Computed values

Q: What does DFT-r2SCAN give for substitutional Ag on the Hf site (Ag_Hf) in m-hafnium(IV) oxide (charge -1, atom: O with 1 Ag at 1.96 Å and 2 Hf at 2.03 to 2.16 Å, 2.0 Å from the defect)?
A: The Bader charge of O (ground state) is -1.11 e and the change in the Bader charge of O (from the perfect crystal) is 0.18 e.